{"compound": "TiSnSSe3", "space_group": "P3m1", "system": "neutral Sn vacancy (next to 3 S and 3 Se), 36-atom cell", "method": "CAM-B3LYP", "calculated widest band gap in the vicinity of the Fermi level [eV]": 3.551, "calculated HOMO-LUMO gap [eV]": 3.551}
{"compound": "AgZn3GaS5", "space_group": "P1, No. 1", "method": "HSE06", "calculated widest band gap in the vicinity of the Fermi level [eV]": 2.797, "calculated HOMO-LUMO gap [eV]": 2.797}
{"compound": "ScAgS2", "space_group": "P3m1, No. 156", "method": "SCAN+rVV10", "volume [A^3/atom]": 21}
{"compound": "Si2CGe", "space_group": "Cm", "system": "(010) surface, 5.0 Å film", "method": "r²SCAN", "mean NN distance [angstrom]": 1.894, "separation of the film's two opposite outermost atomic planes [angstrom]": 3.796, "shortest interatomic distance [angstrom]": 1.829}
{"compound": "La2CoSi", "space_group": "R3m, No. 160", "system": "(11-20) surface, 10.1 Å film", "method": "LDA", "DOS within ~0.2 eV of EF [states/eV per atom]": 0.912}
{"compound": "AgPbSeF", "space_group": "P4/nmm, No. 129", "system": "(101) surface, 11.2 Å film", "method": "PBEsol", "calculated lowest direct bandgap [eV]": 0.886}
{"compound": "GaSiO3", "space_group": "P-31m", "system": "(10-10) surface, 8.1 Å film", "method": "PBEsol", "surface energy γ [J m-2]": 1.3}
{"compound": "ScCoBN", "space_group": "P4/nmm, No. 129", "system": "(100) surface, 8.2 Å film", "method": "r²SCAN", "surface energy γ [J m-2]": 2.6}